Task: estimate the r²SCAN result for PrCdTl (P63/mmc).
Answer: field gradient Vzz (Cd) 9.62 ×10²¹ V/m², field gradient's asymmetry (Cd) 0.00, field gradient Vzz (Tl) 12.6 ×10²¹ V/m² and field gradient's asymmetry (Tl) 0.00

Q: What does r²SCAN give for BCCl2NSr3 (Pnma)?
A: The field gradient Vzz (N) is -1.80 ×10²¹ V/m², the field gradient's asymmetry (N) is 0.06, the quadrupole coupling size (N) is 0.887 MHz and the highest NQR line (N) is 0.679 MHz.

Task: estimate the r²SCAN result for Er5Au2Sb (I4/mcm).
Answer: field gradient Vzz (Sb) -6.12 ×10²¹ V/m², field gradient's asymmetry (Sb) 0.00, quadrupole coupling size (Sb) 80.4 MHz and highest NQR line (Sb) 24.1 MHz

Q: What does r2SCAN+U give for NiSnF6 (R-3)?
A: The field gradient Vzz (Ni) is -0.186 ×10²¹ V/m², the field gradient's asymmetry (Ni) is 0.00, the quadrupole coupling size (Ni) is 0.730 MHz, the highest NQR line (Ni) is 0.365 MHz, the field gradient Vzz (Sn) is -0.98 ×10²¹ V/m² and the field gradient's asymmetry (Sn) is 0.00.

Q: What does r²SCAN give for LaPdGa3 (Cmcm)?
A: The field gradient Vzz (La) is -2.52 ×10²¹ V/m², the field gradient's asymmetry (La) is 0.19, the quadrupole coupling size (La) is 12.5 MHz, the highest NQR line (La) is 2.68 MHz, the field gradient Vzz (Pd) is 5.22 ×10²¹ V/m² and the field gradient's asymmetry (Pd) is 0.14.

Q: What does r2SCAN+rVV10 give for CaSe5Sn4 (Immm)?
A: The field gradient Vzz (Ca) is 0.32 ×10²¹ V/m², the field gradient's asymmetry (Ca) is 0.61, the quadrupole coupling size (Ca) is 0.312 MHz and the highest NQR line (Ca) is 0.064 MHz.

Q: What does r2SCAN+rVV10 give for AgBiCl6Pb (P-31c)?
A: The field gradient Vzz (Ag) is -0.07 ×10²¹ V/m², the field gradient's asymmetry (Ag) is 0.00, the field gradient Vzz (Pb) is 2.19 ×10²¹ V/m², the field gradient's asymmetry (Pb) is 0.00, the field gradient Vzz (Bi) is 2.12 ×10²¹ V/m² and the field gradient's asymmetry (Bi) is 0.00.

Q: What does r²SCAN give for MoNb4Ti (P-3m1)?
A: The field gradient Vzz (Ti) is -0.59 ×10²¹ V/m², the field gradient's asymmetry (Ti) is 0.00, the quadrupole coupling size (Ti) is 3.50 MHz, the highest NQR line (Ti) is 0.750 MHz, the field gradient Vzz (Mo) is 1.56 ×10²¹ V/m² and the field gradient's asymmetry (Mo) is 0.00.

Task: estimate the r2SCAN+rVV10 result for Al2Mg2Po5 (P-3m1).
Answer: field gradient Vzz (Mg) 0.081 ×10²¹ V/m², field gradient's asymmetry (Mg) 0.00, quadrupole coupling size (Mg) 0.390 MHz, highest NQR line (Mg) 0.117 MHz, field gradient Vzz (Al) -1.82 ×10²¹ V/m² and field gradient's asymmetry (Al) 0.00

Task: estimate the r2SCAN+rVV10 result for Cl6KOs (R-3).
Answer: field gradient Vzz (K) -0.74 ×10²¹ V/m², field gradient's asymmetry (K) 0.00, quadrupole coupling size (K) 1.08 MHz, highest NQR line (K) 0.541 MHz, field gradient Vzz (Cl) 18.6 ×10²¹ V/m² and field gradient's asymmetry (Cl) 0.07

Q: What does r2SCAN+rVV10 give for FNO3Xe (P21/c)?
A: The field gradient Vzz (Xe) is 228 ×10²¹ V/m², the field gradient's asymmetry (Xe) is 0.02, the quadrupole coupling size (Xe) is 628 MHz, the highest NQR line (Xe) is 314 MHz, the field gradient Vzz (N) is 1.78 ×10²¹ V/m² and the field gradient's asymmetry (N) is 0.08.

Task: estimate the r²SCAN result for GaLaY2 (P4/mmm).
Answer: field gradient Vzz (Ga) -3.89 ×10²¹ V/m², field gradient's asymmetry (Ga) 0.00, quadrupole coupling size (Ga) 16.1 MHz and highest NQR line (Ga) 8.04 MHz

Task: estimate the r2SCAN+rVV10 result for ordered Ba0.5Sr0.5As (P-62m).
Answer: field gradient Vzz (Ba) -1.89 ×10²¹ V/m², field gradient's asymmetry (Ba) 0.35, quadrupole coupling size (Ba) 10.8 MHz, highest NQR line (Ba) 5.49 MHz, field gradient Vzz (Sr) -1.95 ×10²¹ V/m² and field gradient's asymmetry (Sr) 0.06

Task: estimate the r²SCAN result for ordered Sr2.5Ca2.5Mg (C2/m).
Answer: field gradient Vzz (Mg) -0.54 ×10²¹ V/m², field gradient's asymmetry (Mg) 0.13, quadrupole coupling size (Mg) 2.58 MHz and highest NQR line (Mg) 0.771 MHz

Task: estimate the r²SCAN result for B6Fe21Zr2 (Fm-3m).
Answer: field gradient Vzz (Zr) 0.00 ×10²¹ V/m², field gradient Vzz (B) 0.38 ×10²¹ V/m², field gradient's asymmetry (B) 0.00, quadrupole coupling size (B) 0.371 MHz and highest NQR line (B) 0.185 MHz

Q: What does r²SCAN give for CdLa2O6Rh (P21/c)?
A: The field gradient Vzz (La) is -13.2 ×10²¹ V/m², the field gradient's asymmetry (La) is 0.42, the quadrupole coupling size (La) is 65.7 MHz, the highest NQR line (La) is 13.8 MHz, the field gradient Vzz (Cd) is -3.89 ×10²¹ V/m² and the field gradient's asymmetry (Cd) is 0.38.